Simulation summary

r2SCAN+rVV10 with HSE06 band edges gives a Te vacancy in Na14Mg2Te9 (P-3) (1a site (0, 0, 0), most favorable growth conditions for the defect) (remark: further charges may be stable) an E_form (EF at midgap) of 1.34 eV.